{"compound": "trigonal Ir-Pt-Ag compound IrPt₄Ag₃", "space_group": "P3m1, no. 156", "method": "PBEsol", "ΔHf [eV/atom]": 0.10}
{"compound": "monoclinic Ba-Ir-Al-In compound Ba₂Ir₂Al₇In", "space_group": "P2/m, no. 10", "method": "r2SCAN", "ΔHf [eV/atom]": -0.53}
{"compound": "monoclinic barium zinc germanide Ba₂Zn₂Ge", "space_group": "C2/c, no. 15", "method": "PET-OMAD-S (machine-learned potential)", "remark": "doubtful: it relaxed to a cell whose proportions differ from the given one's by over 8%", "ΔHf [eV/atom]": -0.27}
{"compound": "monoclinic titanium tantalum niobium carbide Ti₂Ta₂Nb₂C₃", "space_group": "C2/m, no. 12", "method": "rSCAN", "remark": "doubtful: it includes the strain energy of another functional's geometry", "ΔHf [eV/atom]": -0.68}
{"compound": "Ru2Ir3Ag3", "space_group": "Pmm2", "method": "PBEsol", "ΔHf [eV/atom]": 0.43}
{"compound": "orthorhombic InB₃N₃P", "space_group": "Amm2, no. 38", "method": "SCAN", "ΔHf [eV/atom]": -0.41}
{"compound": "rhombohedral PbZn₅S₄Te₂", "space_group": "R3, no. 146", "method": "r2SCAN", "ΔHf [eV/atom]": -0.74}
{"compound": "triclinic Cu₂CdSnSeS₃", "space_group": "P1, no. 1", "method": "LDA", "remark": "doubtful: it includes the strain energy of another functional's geometry", "ΔHf [eV/atom]": -0.42}
{"compound": "trigonal lead magnesium sulfide PbMg₂S₃", "space_group": "P3m1, no. 156", "method": "PBEsol", "ΔHf [eV/atom]": -1.01}
{"compound": "tetragonal Sc-Mn-Ag compound Sc₂MnAg", "space_group": "P4/mmm, no. 123", "method": "TM", "remark": "doubtful: it includes the strain energy of another functional's geometry", "ΔHf [eV/atom]": -0.06}
{"compound": "trigonal PbHg₃SSe₃", "space_group": "P3m1, no. 156", "method": "TPSS", "remark": "doubtful: it includes the strain energy of another functional's geometry", "ΔHf [eV/atom]": -0.19}
{"compound": "trigonal La-Li-Cu-Ni compound LaLiCu₂Ni₂", "space_group": "P-3m1, no. 164", "method": "HSE06", "remark": "doubtful: it includes the strain energy of another functional's geometry", "ΔHf [eV/atom]": -0.07}